First-principles data

amorphous SiO2, one NH3 molecule, at one cell's bottleneck, in a ring of 9 Si and 9 O atoms, centred 2.17 Å from the nearest atom of the undisturbed glass, closest contact H to O 2.05 Å | r²SCAN+rVV10 (remark: not checked against measurements; a learned potential made the glass) | barrier to permeation (highest point of the easiest path through the glass, relative to the free gas) 0.20 eV | barrier to diffusion (highest point of the easiest path through the glass, relative to the lowest site) 0.77 eV | zero-point correction to the barrier to permeation 0.13 eV
low-density a-InGaZnO$_4$ model with ρ = 4.75 g·cm⁻³, O atom (bonded to 2 In and 1 Ga; 2.72 Å from the defect) at an O vacancy holding one H (charge +1; as H on metal; the missing O was bonded to 1 In, 1 Ga and 1 Zn; nearest metals Zn at 1.8 Å, Ga at 2.2 Å, In at 2.2 Å, Ga at 3.2 Å and Zn at 3.7 Å) | LAK on r²SCAN geometries (remark: such values missed their lab check; a learned potential made the glass) | quadrupole coupling C_Q of ¹⁷O 3.85 MHz
CsCl-type RhAl(110) with 15.9 O atoms per nm², deposited at random and annealed, mean of 2 samples, 100 Å² surface cell | LAK + Boltzmann transport (remark: the same calculation in r2SCAN missed its lab check on pure metals; a wider cell would probably scatter more) | diffuseness 1 - p of electron scattering (share of drift momentum lost, 0 if specular) 0.453 | added resistivity times thickness per surface of a thick film (averaged over current directions) 13.26 μΩ cm nm | added resistivity times thickness per surface of a thick film (current along [001]) 15.17 μΩ cm nm | added resistivity times thickness per surface of a thick film (current along [1-10]) 11.55 μΩ cm nm
Ge(100)-(2×1) with one OH and one H coadsorbed on each dimer in a non-alternating arrangement along the row, Hf atom (in Cl3Hf; bonded to 3 Cl, and to 2 O of the surface) of the adsorbed product of the step O-H* + HfCl4 → O-HfCl3* + HCl, at a coverage of 0.78/nm² | r²SCAN ΔSCF on r²SCAN+rVV10 geometries (remark: not checked against measurements; the product may have lower forms; less sure for a transition metal in a compound) | initial-state part of the Hf 4f7/2 shift (relative to Hf bonded to 4 Cl in gaseous HfCl4) -1.33 eV